First-principles data

According to r²SCAN with HSE06 band edges, a Sr-on-Mg antisite in tetragonal Sr<sub>2</sub>MgMoO<sub>6</sub> (at the allowed chemical potentials that minimize its formation energy) has a ΔE<sub>f</sub>(q = +1) with the Fermi energy at the VBM of 1.37 eV and a ΔE<sub>f</sub>(q = 0) with the Fermi energy at the VBM of 2.35 eV. At the r²SCAN+rVV10 with HSE06 band edges level, a Hg vacancy defect in monoclinic Rb<sub>2</sub>Hg<sub>2</sub>SnTe<sub>4</sub> in C2/m (at the allowed chemical potentials that minimize its formation energy) (remark: further charges may be stable) shows a ΔE<sub>f</sub>(q = +2) with the Fermi energy at the VBM of 0.91 eV and a ΔE<sub>f</sub>(q = -2) with the Fermi energy at the VBM of 0.95 eV.